Cd5Te4Se (P3m1), pair: Se Te / PET-MAD, in a cluster expansion on structures that the potential relaxed and DFT didn't / anti-site defect concentration at T = 1000 K (MLIP-trained CE): 80 % / chemical ordering energy from a cluster expansion fitted to a machine-learning potential: -4 meV per atom